Calculated properties

r²SCAN + Landauer transport gives the Σ51 (117)[1-10] symmetric tilt grain boundary in fcc Ag (remark: this method missed its lab check) a specific resistance (resistance × area) of 0.117 fΩ m², an average reflection probability R of 9.19 % and an area-normalised Landauer conductance, G/A of 0.7861 ×10¹⁵ S/m².
RPBE//r²SCAN+rVV10 predicts that the removal of one surface atom as AlF(g) on initially bare Al(110), after adsorbing 1.1 F per nm² (0.90 nm² cell) (remark: not checked against measurements; an upper bound) has a lowest removal energy found among the sites, with any ligands supplied by the surface of 1.64 eV.
r²SCAN with spin–orbit coupling predicts that lutetium tetraboride (LuB₄) (P4/mbm) (r2SCAN-optimized geometry) has a mean Fermi velocity vF of 7.45 ×10⁵ m/s.
rev-vdW-DF2 predicts that O absorbed interstitially just under the (0001) surface of Ru (areal oxygen concentration 1.7 nm⁻², lowest-energy configuration with the atom 2.15–4.3 Å below the surface) has a maximum displacement of the host atoms of 0.36 Å and a host-lattice distortion energy E_dist of 2.27 eV.
RPBE at r²SCAN's lattice predicts that the F–B complex (Fᵢ–B(Si)) in 4H-silicon carbide (P6₃mc) (4H polytype, charge 0, Cs symmetry, local vibrational mode: the 3rd highest of 4, in a phonon gap) (remark: its lab check passed, but had no case like this; the structure may be metastable in r2SCAN) has a vibrational frequency in the harmonic approximation of 702 1/cm.
hybrid DFT (HSE06) predicts that a Cl-for-N substitution (Cl(N)) in aluminum nitride (AlN) (Q = -1, S = 1/2, point group ~Cs) has a total spin-up minus spin-down population of the Al atoms of 0.67 electrons, a total spin-up minus spin-down population of the Cl atoms of 0.07 electrons and a total spin-up minus spin-down population of the N atoms of 0.26 electrons.
rev-vdW-DF2//r²SCAN+rVV10 gives the removal of one surface atom as H2O(g) on hydroxylated m-ZrO₂(1̄11) (4.5 bridging OH/nm²) after adsorption of 6.0 HCl/nm² (1.33 nm² slab cell) (remark: not checked against measurements; a rebuilt layer, which a real surface needn't reach; an upper bound) a lowest removal energy found among the sites, with any ligands supplied by the surface of 1.04 eV.
ωB97X-D3(BJ) predicts that the gas-phase reaction SiCl(CH3)3 + HOSiH2OSiH2OH → Si(CH3)3(OSiH2OSiH2OH) + HCl (second reactant: a molecular model of a pair of neighbouring silanols; surface modeled: silica) has a H–Cl Mayer bond order in the second product (new bond) of 0.99.
r²SCAN+rVV10 with HSE06 band edges gives interstitial C in AlSb (F-43m) (remark: a lower state may be missing; spin-orbit coupling matters here, and is left out; a charge may not be stable) a charge-state transition level (0/-) referenced to the VBM of 1.07 eV, a charge-state transition level (0/-) under the CBM of 0.68 eV, a charge-state transition level (-/2-) referenced to the VBM of 1.22 eV and a charge-state transition level (-/2-) under the CBM of 0.54 eV.
PBEsol + defect scattering theory predicts that a Ni-for-Cu substitution (Ni(Cu)) in copper dialuminide (CuAl₂) (I4/mcm) (remark: not checked against measurements) has an average residual resistivity per at.% over crystal directions, dilute limit of 0.602 μΩ cm per at.%.
DFT (r2SCAN) gives LuGe2 (Cmcm) an a of 3.9479 Å, a lattice parameter b of 15.8008 Å and a c-axis length of 3.8399 Å.
ωB97X-D3(BJ) gives the gas-phase metathesis RuOF₄ + SiH₃N(CH₃)₂ → RuO(N(CH₃)₂)F₃ + SiH₃F a d(Ru-F) for the reacting bond of reactant 1 of 1.83 Å, a first-reactant Mayer bond order for the Ru–F bond that undergoes reaction of 0.83, a q_Hirshfeld(Ru) in the first reactant of 1.00 e, a second reactant's reacting Si–N bond length of 1.72 Å, a BO_Mayer(Si–N) of the reacting bond in reactant 2 of 1.11 and a Hirshfeld charge at the Si center of the second reactant of 0.34 e.
harmonic transition-state theory on RPBE//rev-vdW-DF2 gives NH₃(a) + O(a) → NH₂(a) + OH(a) on TaSi₂(101̄2) (Si-terminated) (remark: the barrier may be too low, as DFT didn't follow the whole path) a 300 °C reverse rate constant per site at unit coverages, log10(k/s⁻¹) of 7.7.
HSE06 (relaxed in HSE06) predicts that N occupying the oxygen site in a-In₂O₃ (at the oxygen site whose three bonds to indium measured 2.02, 2.10 and 2.16 Å before defect formation) (remark: a learned potential made the glass; not checked against measurements, and a related check on crystals missed; one site in one model) has an effective correlation energy U_eff of 0.57 eV.
r²SCAN on r²SCAN+rVV10 geometries predicts that a Si atom (in C2H7OSi; bonded to O and 2 C, and to O of the surface) of the adsorbed product of the step O-SiMe2(NMe2)* + H2O → O-SiMe2(OH)* + HNMe2 (earlier: SiMe2(NMe2)2 binds at O-H and loses NMe2 as HNMe2) on α-cristobalite SiO₂ (101) with silanol number αOH = 4.9 nm⁻² (single silanols) (surface coverage 0.61 nm⁻²) (remark: the product may have lower forms) has a Bader charge on Si in the ground state of 3.01 e, a final-state partial charge on Si from Bader analysis, including the charge of the core hole of 2.57 e and a gain in QTAIM electron population of the adsorbate due to the core hole (exaggerates the charge transfer) of 0.21.
DD-PBE0 predicts that V_O in amorphous In-Zn-O (In:Zn = 5:1 at. ratio) (Fermi level at the conduction band minimum (CBM), statistics over 21 possible electron trap sites) (remark: a learned potential made the glass; not checked against measurements) has a proportion of sites with a stable charge of +2 of 71 % and a proportion of sites with a stable charge of 0 of 29 %.
DFT (r2SCAN) gives As in an interstitial position (Asᵢ) in hafnium oxide (HfO₂) (Pca2₁) a Q_Bader(As), q = +5 of 2.88 e, a Q_Bader(As), q = +3 of 1.88 e, a Q_Bader(As), q = +1 of 0.74 e and a Q_Bader(As), q = -1 of -0.33 e.
HSE06 on r²SCAN geometries gives a Ga atom (bonded to 4 O; 3.68 Å from the defect) at an O vacancy holding one H (charge +1; as H on metal; the missing O was bonded to 1 Ga and 3 Zn; nearest metals Ga at 1.8 Å, Zn at 2.1 Å, Zn at 2.3 Å, Zn at 2.8 Å and Zn at 2.9 Å) in InGaZnO₄ quenched into the amorphous state at 270 K ps⁻¹ (remark: such values missed their lab check; a learned potential made the glass) a ⁷¹Ga quadrupole coupling C_Q (eQV_zz/h) of -14.3 MHz.
r²SCAN + a Boltzmann size-effect model gives rock-salt HfN (Fm-3m) ((111) top surface, current along [10-1], single crystal with fully diffuse surfaces) (remark: not checked against measurements; its bulk resistivity comes from a calculation that missed its lab check) a film resistivity ρ at t = 5 nm, T = 295 K of 22.3 μΩ cm, a film resistivity ρ at t = 10 nm, T = 295 K of 18.6 μΩ cm and a film resistivity ρ at t = 20 nm, T = 295 K of 16.8 μΩ cm.
DFT (r2SCAN) predicts that amorphous gallium zinc oxide (Ga:Zn = 1:5 in atomic ratio) with interstitial hydrogen (charge -1 (hydroxyl), O–Zn bond lengths 2.02, 2.08 and 2.15 Å, H to next O 2.4 Å) (remark: a learned potential made the glass; this method's wavenumbers just missed their lab check) has a harmonic ν(O-H) of 3625 1/cm, an oxygen–hydrogen bond length of 0.973 Å and a QTAIM charge of H of 0.58 e.
B2GP-PLYP-D3(BJ)//ωB97X-D3(BJ) predicts that gaseous WClBr2 (name: dibromochlorotungsten) (remark: the doublet is spin-contaminated, so the true gap may differ much) has a change in electronic energy from quartet to doublet of 0.53 eV.
harmonic transition-state theory on optB88-vdW//rev-vdW-DF2 predicts that the reaction MoI* → Mo* + I* on Mo(110) (remark: the same calculation in rev-vdW-DF2 missed its lab check on barriers) has a log10 of the forward rate constant in s⁻¹ at 200 °C of 10.8, a log10 of the forward rate constant in s⁻¹ at 300 °C of 11.1, a log10 of the forward rate constant in s⁻¹ at 400 °C of 11.2 and a 300 °C reverse rate constant per site at unit coverages, log10(k/s⁻¹) of 10.1.
HISS gives Rh on Al's site in alpha-Al2O3 (R-3c) (net spin 2 μB at charge -2 and 1 μB at charge -3) (remark: one charge is never the lowest (negative U); a lower electronic state was found; one vibration describes it poorly; such values missed their lab check) a SHR in charge state -2, from the geometry of charge state -3 of 77, an effective phonon energy ħΩ in charge state -2, along the -2/-3 configuration coordinate of 35 meV, a SHR in charge state -3, from the geometry of charge state -2 of 40, an effective phonon energy ħΩ in charge state -3, along the -2/-3 configuration coordinate of 45 meV and a 0 K emission peak width (FWHM) for capture of a VBM hole by the -3 charge state of 0.59 eV.
PBEsol on r²SCAN geometries gives solute Si atoms in rhenium (Re) (P6₃/mmc) (remark: the same calculation in r2SCAN missed its lab check on differences between solutes) an activation energy for vacancy-mediated diffusion at equilibrium, referenced to the most stable site of 4.75 eV.
ωB97M-V//ωB97X-D3(BJ) predicts that dissociative ionization of gaseous TeH(CF₃) to TeH⁺ + CF₃ + 2e⁻ by electron impact (remark: not checked against measurements) has a thermochemical threshold at 0 K of 11.25 eV.
PBEsol on HSE06 geometries gives Ge on Si's site next to a vacancy of Si in diamond cubic Si (Fd-3m) (charge +1, spin 1/2, about Cs symmetry, nucleus: Si with 4 Si at 2.35 to 2.36 Å, 3.84 Å from the atom with the most spin, mean of 2 alike) (remark: sensitive to the k-mesh; the isotropic part lacks core polarization) a Fermi-contact hyperfine coupling a for silicon-29 of -23.7 MHz and a b(²⁹Si) (A∥ = a + 2b) of -3.94 MHz.
harmonic transition-state theory on rev-vdW-DF2 predicts that the reaction CH3F* → CH3* + F* on Si-terminated MnP-type RhSi(011) (axes b < a < c) (remark: this method missed its lab check on barriers; a structure isn't fully relaxed) has a log10 of the forward rate constant in s⁻¹ at 200 °C of 8.0, a log10 of the forward rate constant in s⁻¹ at 300 °C of 8.8, a log10 of the forward rate constant in s⁻¹ at 400 °C of 9.4, a 300 °C reverse rate constant per site at unit coverages, log10(k/s⁻¹) of -13.2 and a base-10 logarithm of the reactive sticking coefficient at 300 °C of -3.3.
ωB97M-V//ωB97X-D3(BJ) predicts that TiF₃(NH₃)⁺ → TiF₃⁺ + NH₃ (gas phase) (remark: not checked against measurements) has an E_diss at 0 K of 3.18 eV.
DFT (LDA) predicts that rock-salt MgO ((001) film clamped to the lattice of TiN, space group I4/mmm) (remark: not checked against measurements; functionals give different space groups) has a total-energy difference (strained minus stress-free cell) of 0.3 meV per formula unit, an average in-plane stress σ_avg (> 0 for tension) of 1.1 GPa and an externally imposed biaxial lattice strain (tension taken as positive) of 0.29 %.
rev-vdW-DF2 gives Ti(CH3NCH2)(N(CH3)2)3 adsorbed on Si-terminated C54-TiSi2(111) (remark: this method missed its lab check) a reaction energy to form it from solid titanium and gaseous CH₄, NH₃ and H₂ of 4.51 eV.
r²SCAN-D4//ωB97X-D3(BJ) gives the CoH(CO)₃ + CO dissociation channel of the isolated CoH(CO)₄ molecule (remark: not checked against measurements) a 0 K bond dissociation energy of 1.87 eV.
PBEsol ΔSCF on r²SCAN+rVV10 geometries gives an S atom (bonded to 2 O and 2 Cl) of gaseous sulfuryl chloride (SO2Cl2) (gas phase, single molecule) a S 2p3/2 BE (vs. E_vac, one-point calibration to experiment) of 175.60 eV and a S 2p3/2 XPS peak shift in binding energy, referenced to S with 2 bonded H neighbours in H₂S vapour of 5.40 eV.